First-principles data

Task: estimate the DFT-r2SCAN result for an O atom (bonded to 2 In and 2 Zn at 1.97 to 2.24 Å) in amorphous In-Ga-Zn oxide (In:Ga:Zn = 2:1:1) (defect-free, quenched sample 5) (remark: such values missed their lab check; a learned potential made the glass).
Answer: ¹⁷O quadrupole coupling C_Q (eQV_zz/h) -2.04 MHz and EFG asymmetry parameter η 0.45

Q: What does ωB97M-V//ωB97X-D3(BJ) give for gaseous PtMe(cod)⁺ (cation of: (1,5-cyclooctadiene)(methyl)platinum)?
A: The ground-state 2S + 1 value is 1.

Task: estimate the B2GP-PLYP-D3(BJ)//ωB97X-D3(BJ) result for the gas-phase dissociative ionization e⁻ + GaH2(NMe3) → GaH(NMe3) + H⁺ + 2 e⁻ (remark: not checked against measurements).
Answer: thermodynamic threshold (T = 0 K) 15.53 eV

Task: estimate the rev-vdW-DF2 result for *C2H5 → *CH3CH + *H on theta-CuAl2(001) (Al-terminated).
Answer: carbon-hydrogen distance in the activated complex (bond being broken) 1.75 Å, transition-state imaginary-mode wavenumber with immobile slab atoms, sign dropped 1022 cm^-1, Bader charge on the adsorbate in the transition state (net) -1.41 e and E_ZPE(TS) − E_ZPE(IS) -0.18 eV

Task: estimate the ωB97M-V//PBE0-D3(BJ) result for the gas-phase reaction SiMe3(NHSiMe3) + H2O → SiMe3(OH) + SiMe3(NH2) (remark: not checked against measurements; the barrier from the reactants' complex may be much higher).
Answer: single-step enthalpy of the transition state relative to separated reactants at 298 K 109.8 kJ mol⁻¹, Gibbs free energy of activation at 298 K and 1 bar (one step, relative to separated reactants) 159 kJ mol⁻¹, Gibbs free energy of activation at 500 K and 1 bar (one step, relative to separated reactants) 193 kJ mol⁻¹ and Gibbs free energy of activation at 700 K and 1 bar (one step, relative to separated reactants) 227 kJ mol⁻¹

Q: What does DFT (LDA) give for wurtzite Al0.75Sc0.25N with La on 8.33% of the cation sites ((0001) film at +2% biaxial strain, one quasi-random Al32Sc12La4N48 cell, lowest unconstrained path found for polarization reversal in 48 formula units) (remark: not checked against measurements)?
A: The polarization switching barrier is 48.5 meV per formula unit.

Q: What does ωB97M-V/SMD//B3LYP-D4 give for HF attack on the germanium model cluster GeH2(OH)-GeH3 with Ge–Ge bond rupture in aqueous solution (3 further explicit waters, etchant at 1 mol/L, associative path) (remark: this method missed its lab check; no saddle was found, so a constrained structure stands in for it)?
A: The second-transition-state electronic energy ΔE measured from the isolated reactants (Ge–Ge bond scission) is 97.1 kJ mol⁻¹.

Task: estimate the r2SCAN + spin-orbit coupling result for BaRu4Sb12 [#204] (r2SCAN structure).
Answer: average Fermi velocity 2.80 ×10⁵ m/s

Q: What does r2SCAN on r2SCAN+rVV10 geometries give for a Cl atom (bonded to Ru of the surface) of intact adsorbed SnCl4 on pristine RuAl (110) facet (coverage 1.00 per nm²) (remark: partly dissociated, with a bond stretched by over 18%; at best metastable, as a reacted form is lower)?
A: The ground-state QTAIM charge of Cl is -0.56 e, the final-state Bader charge of Cl, including the core-hole charge is -0.03 e and the screening electrons gained by the adsorbate with the core hole (Bader count, which overstates charge transfer) is 0.61.

Q: What does scalar-relativistic ωB97M-V give for an isolated pair of neutral Ti and Mn atoms (lowest electronic state found, head-on collision, by centre-of-mass energy) (remark: not checked against measurements)?
A: The r_min(E = 1000 eV) is 0.504 Å and the r_min(E = 3000 eV) is 0.3376 Å.

Q: What does DFT-r2SCAN give for Al_Zr–V_Zr defect complex in ZrAl [#63] (remark: not checked against measurements; its lowest form is Al vacancy plus 2 × Al on Zr's site; uses lower magnetic states in which it wasn't relaxed)?
A: The activation volume for migration along the a axis is 8.3 Å3, the Vineyard attempt frequency along a is 4.5 THz and the magnitude of the imaginary frequency at the saddle point for migration along a is 1.9 THz.

Task: estimate the transition-state theory on HSE06-D3(BJ)//r2SCAN+rVV10 result for the reaction O-H* + Hf(NMe2)4 → O-Hf(NMe2)3* + HNMe2 (Hf(NMe2)4 = tetrakis(dimethylamido)hafnium) at a full inhibitor layer of trimethoxy(phenyl)silane (bound by SiPh(OMe)3 + H* → SiC8H11O2* + CH4O; 2.1 per nm²), less one molecule per cell, on a-SiO2 with an OH site density of 4.1 sites/nm² (1.45 nm² cell, gas at 10 Pa) (remark: not checked against measurements; a higher saddle may lie on the way; an unconfirmed saddle; one patch of a glass that a learned potential made; the reference layer relaxed to a lower form; the slab has a lower form; with estimated vibrations).
Answer: log10 of the net turnover frequency in s⁻¹ at 150 °C, neglecting competing reactions 4.0, log10 of the net turnover frequency in s⁻¹ at 250 °C, neglecting competing reactions 2.7 and log10 of the net turnover frequency in s⁻¹ at 350 °C, neglecting competing reactions 1.6